DFT results

Crystal & Case & Functional & Remark & Result \\
\hline
initially bare W(110), then modified (added H: 1.2 per nm²) & recoil ejection of WH from the surface, kick along the outward normal to the group WH as a whole with ligands that it shared with its neighbours, which has 10 W-W and 2 H-W bonds to the surface and whose W lies 1.10 Å below the highest atom, 0.85 nm² cell at 0 K, one trajectory after a recoil of 10.74 eV, the departing fragment being the kicked atoms with any ligands that hung on them, less any that have broken away & r2SCAN molecular dynamics & - & elevation gain of the departing fragment at 16.19 fs 0.53 angstrom; elevation gain of the departing fragment at 33.79 fs 1.06 angstrom; elevation gain of the departing fragment at 51.39 fs 1.53 angstrom; elevation gain of the departing fragment at 73.39 fs 2.04 angstrom; elevation gain of the departing fragment at 99.39 fs 2.53 angstrom; elevation gain of the departing fragment at 131.92 fs 3.01 angstrom \\
initially clean Si(100)-p(2×2) (asymmetric dimers) with 6.8 HF/nm² added & recoil ejection of F from the surface, kick along the outward normal to the F atom, which has 1 F-Si bond to the surface and is outermost, 1.18 nm² cell at 0 K, one trajectory after a recoil of 7.334 eV, the departing fragment being the kicked atoms with any ligands that hung on them, less any that have broken away & r2SCAN molecular dynamics & - & elevation gain of the departing fragment at 6.5 fs 0.53 angstrom; elevation gain of the departing fragment at 14.32 fs 1.06 angstrom; elevation gain of the departing fragment at 23.31 fs 1.52 angstrom; elevation gain of the departing fragment at 39.81 fs 2.03 angstrom \\
reconstructed adsorbate-free β-Si$_{3}$N$_{4}$(0001) & recoil ejection of Si from the surface, kick 25° from the outward normal at a random open azimuth to the Si atom, which has 3 Si-N bonds to the surface and lies 0.66 Å below the highest atom, 1.50 nm² cell at 0 K, one trajectory after a recoil of 19.74 eV, the departing fragment being the kicked atoms with any ligands that hung on them, less any that have broken away & r2SCAN molecular dynamics & - & elevation gain of the departing fragment at 44.63 fs 3.53 angstrom; elevation gain of the departing fragment at 58.71 fs 4.00 angstrom; elevation gain of the departing fragment at 76.83 fs 4.52 angstrom; elevation gain of the departing fragment at 93.91 fs 5.02 angstrom \\
rearranged form of amorphous HfO2 with F, then modified (O replaced by 2 F: 0.8 per nm²) & recoil ejection of HfF from the surface, kick along the outward normal to the group HfF as a whole, which has 2 Hf-O and 5 Hf-F bonds to the surface and whose Hf lies 1.77 Å below the highest atom, 1.19 nm² cell at 0 K, one trajectory after a recoil of 16.41 eV, the departing fragment being the kicked atoms with any ligands that hung on them, less any that have broken away & r2SCAN molecular dynamics & may be off, as the trajectory didn't conserve energy well; a learned potential made the glass & elevation gain of the departing fragment at 14.38 fs 0.56 angstrom; elevation gain of the departing fragment at 26.65 fs 1.01 angstrom; elevation gain of the departing fragment at 42.41 fs 1.51 angstrom; elevation gain of the departing fragment at 62.38 fs 2.04 angstrom; elevation gain of the departing fragment at 84.28 fs 2.52 angstrom; elevation gain of the departing fragment at 110.31 fs 3.02 angstrom \\
initially bare amorphous InGaZnO4, then modified (added HCl: 7.7 per nm²) & recoil ejection of GaCl from the surface, kick along the outward normal to the group GaCl as a whole with ligands that it shared with its neighbours, which has 3 Ga-O, 1 Ga-Cl and 1 Cl-Zn bonds to the surface and whose Ga lies 4.11 Å below the highest atom, 1.16 nm² cell at 0 K, one trajectory after a recoil of 12.54 eV, the departing fragment being the kicked atoms with any ligands that hung on them, less any that have broken away & r2SCAN molecular dynamics & may be off, as the trajectory didn't conserve energy well; a learned potential made the glass & elevation gain of the departing fragment at 11.8 fs 0.55 angstrom; elevation gain of the departing fragment at 23.8 fs 1.05 angstrom; elevation gain of the departing fragment at 37.3 fs 1.55 angstrom; elevation gain of the departing fragment at 50.8 fs 2.00 angstrom; elevation gain of the departing fragment at 68.8 fs 2.53 angstrom; elevation gain of the departing fragment at 87.68 fs 3.02 angstrom \\